We ran PBE0-D3(BJ)/SMD//B3LYP-D4 on scission of the silicon–oxygen bond of Si(OH)3-OB(OH)2, a cluster model of borosilicate glass, by HF2⁻ accompanied by NH4⁺ in water (1 M pre-complexed etchant, +3 explicit H2O, associative route) (remark: this method missed its lab check; the change with temperature is unreliable) and found that its log10 of the Eyring rate per bond in s⁻¹ (80 °C, 1 mol/L of preassociated etchant) is 5.3.
When the oxidation of the Si–C bond of the SiC or SiCO cluster model SiF3–CH2SiH3 by CH₃C(O)OOH (aq) (3 additional explicit water molecules, 1 M etchant, stepwise oxidation) is calculated with r²SCAN-D4/SMD//B3LYP-D4 (remark: this method missed its lab check; the change with temperature is unreliable), the log10 of the Eyring rate per bond in s⁻¹ (80 °C, 1 mol/L of etchant) is 0.2.